## In$_3$Te$_2$Se$_2$ (space group No. 12)
r²SCAN+rVV10 results
volumetric mass density: 6.44 g/cc
E$_{compound}$ − E$_{competing}$ phases: 35 meV per atom
atomisation energy per atom: 3.12 eV atom⁻¹
D(E$_F$): 0.21 per eV per atom

## GeSi3O8 (space group P3221)
r2SCAN results
volumetric mass density: 3.07 g/cc
E$_{compound}$ − E$_{competing}$ phases: 22 meV per atom
atomisation energy per atom: 6.08 eV atom⁻¹